First-principles data

ZrGeSi₄N₈ in #216 by revPBE => electron effective mass m* 0.31 m0
SrMgC2O6 in Pmc21 by DFT (PBE) => electron effective mass m* 1.48 m0
ordered In₀.₅Ga₀.₅Se₀.₅Te₀.₅ in #160, sheet, N = 2 layers by r2SCAN meta-GGA => electron effective mass m* 0.15 m0
Al₂InGa₃N₆ in #157 by AM05 => electron effective mass m* 0.21 m0
InAl₂P₂As in #44 by r2SCAN meta-GGA (remark: doubtful) => electron effective mass m* 0.34 m0
YGaScInN₄ in #25 by PW91 (remark: doubtful) => electron effective mass m* 0.61 m0
K₄Ag₂SbBi in #38 by r2SCAN+rVV10 => electron effective mass m* 0.25 m0
Bi2ScSbS3Te3 in Cm by optB88-vdW (remark: doubtful) => electron effective mass m* 0.47 m0
ZnGeCl6 in C2 by r2SCAN+D3(BJ) (remark: doubtful) => electron effective mass m* 1.99 m0
chromium silicon tritelluride in #148 by PBE+D3(BJ) (remark: doubtful: the gap is so narrow that the bands may be inverted) => electron effective mass m* 0.93 m0
ordered Mo₀.₅W₀.₅O₃ in #2 by DFT (PBEsol) => electron effective mass m* 0.75 m0
ordered Hf₀.₅Zr₀.₅O₂ in #12, sheet, 1L nanosheet by rev-vdW-DF2 => electron effective mass m* 1.43 m0